Calculations on CsRb<sub>2</sub>RhO<sub>4</sub> (space group No. 119) (-3% uniaxial strain along [001], other dimensions held) with DFT-PBEsol yield a magnetic moment of 0.25 μB/atom.
Calculations on Ba2Cl3Br (space group P-3m1) with DFT-HSE06 (remark: doubtful: two programs disagree under PBEsol) yield a cell length c of 7.629 Å.
With PET-OMat-S (machine-learned potential), we obtain for Ru<sub>2</sub>AgNiAl<sub>4</sub> (space group No. 99) a bulk elastic modulus of 141 GPa.
With DFT-r2SCAN, we obtain for NaCaSbCl<sub>6</sub> (space group No. 149) a ΔE<sub>f</sub> of -1.81 eV atom⁻¹.
Calculations on Ti<sub>2</sub>RuNi<sub>2</sub>Si<sub>5</sub> (space group No. 107) (I4mm order with 69% unlike pairs) with DFT-r2SCAN yield a D(E) averaged from about 0.4 eV below to about 0.4 eV above E<sub>F</sub> of 0.446 states/eV per atom and an E − E(P4/mmm ordering) of 7.800 meV atom⁻¹.
Calculations on C<sub>6</sub>H<sub>5</sub>I<sub>2</sub>N (space group No. 19) (+2% biaxial strain in the (010) plane) with AK13 yield a calculated energy gap of 3.33 eV.
Calculations on SnTeS<sub>4</sub> (space group No. 2) (+1% biaxial strain in the (100) plane) with revM11 yield a calculated energy gap of 6.01 eV.
Calculations on Ac<sub>2</sub>Lu<sub>4</sub>O<sub>8</sub>IBr (space group No. 139) with DFT-r2SCAN yield a mass density of 8.178 g/cm³, a mean nearest-neighbour distance of 2.399 Å, a cell parameter a of 5.657 Å, a cell length c of 18.89 Å and a mean distance d<sub>avg</sub> of the 4 nearest atoms from the Lu site of 2.165 Å.
With DFT-r2SCAN, we obtain for VNi6Si (space group P4/mmm) (-1.6% uniaxial strain along [100]) an average volume per atom of 10.6 Å³/atom.
With SevenNet-l3i5 (machine-learned potential), we obtain for dicobalt phosphide (space group No. 139) a ΔE<sub>f</sub> of -0.53 eV atom⁻¹. In experiments on Co2P (Pnma), the formation enthalpy is -45 kcal/mol (298 K).
With SOGGA11, we obtain for Pt16BiSb (space group C2/m) a ΔE<sub>f</sub> of -0.06 eV atom⁻¹.
With DFT-PBEsol, we obtain for nickel(II) hexachlorostannate(IV) (space group No. 148) a magnetic moment of 0.25 μB/atom.
Calculations on K<sub>2</sub>TaNbO<sub>6</sub> (space group No. 8) (+2% uniaxial strain along [001]) with evGW0@r2SCAN yield a calculated lowest direct bandgap of 4.423 eV.
With DFT-PBEsol, we obtain for B<sub>4</sub>P<sub>2</sub>AsSb (space group No. 156) (remark: without LO-TO splitting) a highest Γ-point phonon frequency of 753 cm^-1.
Calculations on Mo<sub>3</sub>WSe<sub>12</sub> (space group No. 8) with SCAN+rVV10 yield a median of the energy distribution of optical transitions of 2.250 eV.
With MACE-MPA-0 (machine-learned potential), we obtain for Ca<sub>2</sub>MnZnO<sub>2</sub>SeS (space group No. 156) an average volume per atom of 19.0 Å³/atom.
With DFT-r2SCAN, we obtain for Ir2CoAl4 (space group P4/mmm) a bulk elastic modulus of 177 GPa.
Calculations on Sr<sub>4</sub>CaS<sub>5</sub> (space group No. 139) with DFT (LDA) (remark: doubtful) yield an electron effective mass m* of 0.39 m0.
Calculations on CaTl<sub>2</sub>I<sub>4</sub> (space group No. 12) with DFT-PBEsol yield a reciprocal of the direction-averaged inverse hole effective mass of 1.672 m0, a polycrystalline shear modulus in the Voigt-Reuss-Hill approximation of 6.98 GPa, an aggregate Young's modulus Y (VRH) of 17.55 GPa, a Poisson's ratio ν<sub>H</sub> in the Hill approximation of 0.258 and an aggregate compressional wave velocity V<sub>P</sub> of 1.937 km s⁻¹.
Calculations on tetragonal CaCrCoC2 (space group I-4m2) (↑↑ spin arrangement) with DFT-HSE06 yield a D(E) averaged from about 0.4 eV below to about 0.4 eV above E<sub>F</sub> of 0.155 states/eV per atom and a spin polarization P close to the Fermi level of 20.90 %.
Calculations on Sc4CoAu2Ga (space group R-3m) with PBEsol+DMFT yield a largest long-lived d-shell local moment in the paramagnetic state of 0.299 μB, a largest instantaneous d-shell magnetic moment of 1.471 μB and an effective mass enhancement of 1.115.
Calculations on Ta<sub>2</sub>CoIrGe<sub>2</sub> (space group No. 26) (+1.2% biaxial strain in the (100) plane) with DFT-r2SCAN yield an energy difference ΔE with respect to the unstrained lattice of 4.253 meV atom⁻¹ and a mean in-plane stress σ<sub>∥</sub> (positive = tensile) of 3.895 GPa.
With DFT-HSE06, we obtain for La<sub>3</sub>Y<sub>2</sub>GaO<sub>9</sub> (space group No. 156) a mass density of 6.259 g/cm³, a mean nearest-neighbour distance of 2.267 Å, a cell parameter a of 3.750 Å, a cell length c of 17.60 Å and a mean distance d<sub>avg</sub> of the 4 nearest atoms from the Ga site of 2.114 Å.
Calculations on Nb2Rh2TlSb (space group I-42d) with DFT (LDA) yield a reciprocal of the direction-averaged inverse hole effective mass of 0.236 m0.